Simulation summary

Task: estimate the PBE result for Ta₂CrC₃ (tantalum chromium carbide) (C2/m, #12).
Answer: net spin moment 0.35 μB per atom

Task: estimate the PBE+U result for PrFe₂F₈ (praseodymium iron fluoride) (Fmm2, #42).
Answer: atomic volume 13.5 A^3/atom

Q: What does PBE give for Hf₂S₃O (P2₁, #4)?
A: The hole conductivity effective mass (directional harmonic mean) is 0.549 m_0.

Task: estimate the Stillinger-Weber (force field) result for Cd₂HgS₂Se (P3m1, #156).
Answer: atomic volume 25.9 A^3/atom

Task: estimate the PET-MAD-S 1.6 (machine-learned potential) result for ordered ZnS₀.₂₅Se₀.₅Te₀.₂₅ (P3m1, #156).
Answer: G_H 28.80 GPa, Young's modulus (Voigt–Reuss–Hill average) 74.36 GPa, second-order elastic constant C11 98.30 GPa, second-order elastic constant C12 42.06 GPa, second-order elastic constant C13 33.82 GPa and second-order elastic constant C33 118.6 GPa

Task: estimate the PBE result for PtCu₆Al intermetallic (R3̄m, #166).
Answer: density of electronic states g(E) within roughly 0.2 eV on either side of the Fermi level 0.347 states/eV per atom

Task: estimate the LDA result for ordered Ba₀.₇₅Ca₀.₂₅ (Pm3̄m, #221) (remark: doubtful: it includes the strain energy of another functional's geometry).
Answer: ΔE relative to P63/mmc 18.12 meV/atom

Q: What does LDA give for AgCrO2 (C2/m)?
A: The net spin moment is 0.00 μB per atom.